Computed values

IrCoNi2Al4 (I4mm), neutral Ni vacancy (14-fold site), 32-atom cell by LDA => density of states within about 0.4 eV of the Fermi level 0.509 states/eV per atom, net spin moment of the cell 0.000 μB, largest spin moment on one atom 0.001 μB
ordered Sc0.4Ga0.2Al0.4N (R-3m), neutral vacant scandium site (Vac_Sc), 40 atoms per supercell by r2SCAN => mean outward shift of the defect site's first shell of neighbours 0.091 Å, largest shift of a host atom 0.101 Å
CdCl2, neutral Cl vacancy in a sheet, 36-atom cell by WC (remark: doubtful) => ionization potential 5.46 eV
Zr3GeO8 (I-42m), palladium substituting for germanium (Pd_Ge), site fraction 1/4 by r2SCAN => substitution energy 6.33 eV